* As dangling bond (back-bonded to two Ga) near the Al2O3/As-terminated GaAs(001) interface, 0.7 Å into the GaAs from interface 1, the upper As-terminated (001) face of GaAs against Al2O3, total charge +1, reaction: As-H + H in a bond of the channel → bare As + H2: r2SCAN (remark: one path at one site in one model; the bonds that change differ from those named; an end point may not be fully relaxed; a higher saddle may be missing; more than one step, with one saddle converged; not checked against measurements) saddle-point energy referenced to the lone neutral dangling bond, a free H2 molecule and a hole at the GaAs VBM 0.82 eV